Simulation summary

r2SCAN+rVV10 gives α-carbon monoxide a Poisson's ratio (Hill) of 0.323.

r2SCAN+rVV10 predicts that Tl2MnSiTe4 (I-42m) has a magnetic moment of 0.00 Bohr magnetons per atom.